DFT results

Within r2SCAN0, Ca3Al3Sn2VO14 (P321) is found to have a theoretical minimum direct energy gap of 4.365 eV.

CrCo2 (Cmcm) was studied in MEAM (force field), where its average volume per atom equals 11 Å3/atom.

Within HSE06 hybrid DFT, LaSc3As4Se4 (Pm) (+2.25% biaxial strain in the (010) plane) is found to have an average volume per atom of 22 Å3/atom.

Within HSE06 hybrid DFT, BaTaO2 (C2/m) (remark: doubtful: it includes the strain energy of another functional's geometry) is found to have a ΔHf of -1.8 eV atom⁻¹.

Within EAM (force field), Pd2PtFe5 (Cmmm) is found to have an average volume per atom of 13 Å3/atom.

BaAuAlH6 (F-43m) was studied in DFT (PBEsol), where its DOS near EF (about ±0.2 eV) equals 0.130 states/eV per atom.

Pd8AuGe2 (C2/m) (+3% equibiaxial strain in (001)) was studied in r2SCAN meta-GGA, where its average volume per atom equals 16 Å3/atom.

Within DFT-LDA, U2Pt2In (P4/mbm) (remark: not the ground state; doubtful: it includes the strain energy of another functional's geometry) is found to have a ΔHf of -0.4 eV atom⁻¹.